Within r²SCAN+rVV10, KAu8Ga14 in I4/mmm is found to have a rigidity modulus of 16 GPa and a Young's modulus E of 46 GPa.

Cu2CdP8 in P21/c was studied in r²SCAN+rVV10, where its rigidity modulus equals 42 GPa and its Young's modulus E equals 107 GPa.

Within r²SCAN, SrCa₄Ir in I4/m is found to have a rigidity modulus of 12 GPa and a Young's modulus E of 30 GPa.

Within r²SCAN+U, Cu₂MgHfO₄ in P2/m is found to have a rigidity modulus of 47 GPa and a Young's modulus E of 127 GPa.

AgAuSiSe3 in P21/c was studied in r²SCAN+rVV10, where its rigidity modulus equals 8 GPa and its Young's modulus E equals 21 GPa.

Within r²SCAN, Pb₆Bi₄SnTe₁₁Se₂ in P1̄ is found to have a rigidity modulus of 19 GPa and a Young's modulus E of 47 GPa.

LuSc5Au6Sb8 in I-4 was studied in r²SCAN+rVV10, where its rigidity modulus equals 40 GPa and its Young's modulus E equals 104 GPa.

Within r²SCAN, Na₃HTe in P6₃/mmc is found to have a rigidity modulus of 16 GPa and a Young's modulus E of 40 GPa.

CsCuPTe₂Se in P2₁/c was studied in r²SCAN, where its rigidity modulus equals 9 GPa and its Young's modulus E equals 24 GPa.

Within r²SCAN, HfTi₃Ir₄GeSb₃ in P4̄3m is found to have a rigidity modulus of 56 GPa and a Young's modulus E of 151 GPa.

Within r²SCAN, Ba₆Sn₂NBr in P2₁/c is found to have a rigidity modulus of 14 GPa and a Young's modulus E of 35 GPa.

Co₄Si₃O₁₂ in I4̄2d was studied in r²SCAN, where its rigidity modulus equals 121 GPa and its Young's modulus E equals 308 GPa.

V₂MnFe₆Al₃ in Immm was studied in r²SCAN, where its rigidity modulus equals 163 GPa and its Young's modulus E equals 394 GPa.

Within r²SCAN+rVV10, Sc₃In₂Te₆ in C2/m is found to have a rigidity modulus of 23 GPa and a Young's modulus E of 58 GPa.

Within r²SCAN+rVV10, Be5Te4S in I-4m2 is found to have a rigidity modulus of 46 GPa and a Young's modulus E of 112 GPa.

Ta₃Mo₃N₄ in P4mm was studied in r²SCAN, where its rigidity modulus equals 180 GPa and its Young's modulus E equals 457 GPa.

LiVAu6 in Fm-3m was studied in r²SCAN, where its rigidity modulus equals 27 GPa and its Young's modulus E equals 76 GPa.

Within r²SCAN, LuInS₂ in R3̄m is found to have a rigidity modulus of 28 GPa and a Young's modulus E of 70 GPa.

YCu2 in Imma was studied in GGA-PBEsol, where its rigidity modulus equals 23 GPa and its Young's modulus E equals 63 GPa.

TaNbRe in I4mm was studied in GGA-PBEsol, where its rigidity modulus equals 122 GPa and its Young's modulus E equals 315 GPa.

Co₂P in P6̄ was studied in r²SCAN, where its rigidity modulus equals 103 GPa and its Young's modulus E equals 269 GPa.

Within r²SCAN+rVV10, BiTeCl in P6₃mc is found to have a rigidity modulus of 13 GPa and a Young's modulus E of 32 GPa.

LiSnMoF6 in P-31c was studied in r²SCAN+U, where its rigidity modulus equals 19 GPa and its Young's modulus E equals 52 GPa.

Fe₆GeTe₆S₂ in C222 was studied in r²SCAN, where its rigidity modulus equals 12 GPa and its Young's modulus E equals 30 GPa.